Simulation summary

Compound, Case, Method, Remark, Result
N on O's site in amorphous InGaZnO4 of low density (5.24 g/cm³), "at an O site originally bonded to Zn at 1.86 Å, Zn at 1.89 Å, In at 2.05 Å", r2SCAN, "a learned potential made the glass; not checked against measurements, and a related check on crystals missed; a single hole may be bound too weakly; one site in one model", effective correlation energy U 0.80 eV
an O vacancy near the interface of SiO2 on Si(001) (model 2), "2.5 Å into the amorphous SiO2 from interface 1, at a site bonded to 2 Si", r2SCAN, one site in one model; the same calculation in HSE06 missed its lab check, effective correlation energy U (charge +1) -1.61 eV
vacant O site near the junction of GeO₂ with the (001) surface of Ge, "2-coordinated site (all Ge) in amorphous GeO₂, 4.9 Å away from interface 2", HISS, one site in one model; the same calculation in HSE06 missed its lab check, effective correlation energy U (charge -1) -1.08 eV
N on O's site in amorphous In-Ga-Zn oxide (In:Ga:Zn = 1:1:2), "at an O site originally bonded to Ga at 1.79 Å, Ga at 1.85 Å, Zn at 1.94 Å", HISS, "a learned potential made the glass; not checked against measurements, and a related check on crystals missed; a single hole may be bound too weakly; one site in one model", effective correlation energy U 0.04 eV
an O vacancy near the interface of nitrided SiO2 on the polar faces of 4H-SiC, "5.4 Å into the amorphous SiO2 from interface 2, the C face, (000-1), of 4H-SiC against nitrided SiO2, at a site bonded to 2 Si", HSE06, one site in one model; a lower state of another sort isn't counted; not converged with the cell's size; this method missed its lab check, effective correlation energy U (charge +1) -0.55 eV
self-trapped holes (a peroxide at charge +2) in amorphous In-Ga-Zn oxide (In:Ga:Zn = 3:1:1), "on atoms within a few Å of an O site at the top of the valence band, originally bonded to Zn at 1.93 Å, In at 2.15 Å, In at 2.22 Å, In at 2.26 Å", DD-PBE0, "a learned potential made the glass; not checked against measurements, and a related check on crystals missed; a single hole may be bound too weakly; one site in one model; includes a lasting rearrangement of the glass", effective correlation energy U -1.27 eV
substitutional N at the O site in a-InGaZnO with In:Ga:Zn = 2:1:1, "O site originally coordinated by three In atoms at 2.02, 2.06 and 2.12 Å", HSE06 (relaxed in HSE06), "a learned potential made the glass; not checked against measurements, and a related check on crystals missed; one site in one model", effective correlation energy U -0.32 eV
interstitial H near the interface of amorphous Al2O3 on β-Ga2O3(-201), "1.1 Å into the amorphous Al2O3 from interface 2, bonded to 1 O at charge +1, bonded to 1 Ga at charge -1", r2SCAN, "one site in one model; the H stays a proton, with its electrons on the stack's own atoms; the same calculation in HSE06 missed its lab check", effective correlation energy U (charge 0) -2.71 eV
Si DB backed by three Si atoms near the Si(001)/HfSiO₄ interface, "distance from interface 1 0.7 Å, within Si, upper (001) face adjoining HfSiO₄", r2SCAN, one site in one model; the same calculation in HSE06 failed its lab check, effective correlation energy U (charge 0) 0.83 eV
an interstitial O2 molecule in amorphous In-Ga-Zn oxide (In:Ga:Zn = 3:2:1), "at a site beside a void where it rests at charge 0 as a triplet O2 molecule, with O bonded to no metal, and O bonded to no metal", r2SCAN, "a learned potential made the glass; not checked against measurements, and a related check on crystals missed; one site in one model", effective correlation energy U 0.56 eV
nitrogen vacancy near the SiO₂/GaN(1-100) interface, "distance from interface 2 into GaN = 4.4 Å, 4 bonds to Ga", r2SCAN, one site in one model; the same calculation in HSE06 missed its lab check, effective correlation energy U (charge +2) 0.01 eV; effective correlation energy U (charge +1) 2.49 eV; effective correlation energy U (charge 0) 0.25 eV
oxygen vacancy (V_O) close to the interface between amorphous Al₂O₃ and amorphous SiO₂, "3-coordinated site (all Al) in amorphous Al₂O₃, 2.1 Å away from interface 1", HSE06, one site in one model; an unsure charge correction; a lower structure may be missing; this method missed its lab check, effective correlation energy U (charge +1) -1.02 eV
self-trapped holes (a peroxide at charge +2) in amorphous In-Zn oxide (In:Zn = 1:2), "on atoms within a few Å of an O site at the top of the valence band, originally bonded to Zn at 1.87 Å, Zn at 1.90 Å, Zn at 1.92 Å", DD-PBE0, "a learned potential made the glass; not checked against measurements, and a related check on crystals missed; a single hole may be bound too weakly; one site in one model", effective correlation energy U -0.76 eV
oxygen vacancy (V_O) close to the interface between amorphous HfO₂ and amorphous InGaZnO₄, "d = 2.7 Å from interface 1 into a-InGaZnO₄, first shell 1 Ga / 1 In / 1 Zn", HISS, one site in one model; a lower structure may be missing; the same calculation in HSE06 missed its lab check, effective correlation energy U (charge +1) -0.54 eV
interstitial H near the interface of Si3N4 on Si(001), "7.2 Å into the Si from interface 1, bonded to 2 Si at charge +1, bonded to 1 Si at charge -1", TASK, one site in one model; the same calculation in HSE06 missed its lab check, effective correlation energy U (charge 0) -0.19 eV
interstitial O₂ molecule in 2:3:1 amorphous In-Ga-Zn oxide (ratio In:Ga:Zn), "adjacent to a void, where the 0 charge state is a spin-triplet O₂ molecule with one O coordinated to In at 2.56 Å and the other to no cation", HISS, "a learned potential made the glass; not checked against measurements, and a related check on crystals missed; one site in one model", effective correlation energy U -0.09 eV
N_O in amorphous In-Zn oxide (In:Zn = 5:1), "O site originally coordinated by three In atoms at 2.04, 2.11 and 2.15 Å", DD-PBE0, "a learned potential made the glass; not checked against measurements, and a related check on crystals missed; a single hole may be bound too weakly; one site in one model", effective correlation energy U 0.70 eV
molecule of O₂ occupying an interstice in an amorphous oxide of In and Ga in the atomic ratio 2:1, "site bordering a void, geometry at charge 0: spin-triplet O₂, both O atoms without metal bonds", r2SCAN, "a learned potential made the glass; not checked against measurements, and a related check on crystals missed; one site in one model; includes a lasting rearrangement of the glass", effective correlation energy U -0.39 eV
O interstitial in an amorphous Ga-Zn mixed oxide (Ga:Zn = 1:5 by moles of metal), "at a site where it rests at charge 0 as a peroxide ion, with O bonded to Ga at 1.93 Å, Zn at 2.03 Å, Zn at 2.18 Å, and O bonded to Zn at 2.07 Å, Ga at 2.25 Å", r2SCAN, "a learned potential made the glass; not checked against measurements, and a related check on crystals missed; a single hole may be bound too weakly; one site in one model", effective correlation energy U 0.44 eV
an interstitial O2 molecule in amorphous In-Ga oxide (In:Ga = 1:2), "at a site beside a void where it rests at charge 0 as a triplet O2 molecule, with O bonded to In at 2.61 Å, and O bonded to no metal", HISS, "a learned potential made the glass; not checked against measurements, and a related check on crystals missed; one site in one model", effective correlation energy U 0.08 eV
V_O near the m-HfO₂(001)/a-SiO₂ interface, "2-coordinated site (all Si) in amorphous SiO₂, 4.8 Å away from interface 1", r2SCAN, one site in one model; the same calculation in HSE06 missed its lab check, effective correlation energy U (charge +1) -0.44 eV
an N vacancy near the interface of Si3N4 on the polar faces of Al0.25Ga0.75N, "3.7 Å into the amorphous Si3N4 from interface 2, the N face, (000-1), of Al0.25Ga0.75N against Si3N4, at a site bonded to 3 Si", HISS, one site in one model; includes a wider rearrangement of the stack; the carrier is trapped on other atoms nearby; not converged with the cell's size; the same calculation in HSE06 missed its lab check, effective correlation energy U (charge +1) 0.65 eV; effective correlation energy U (charge 0) 0.99 eV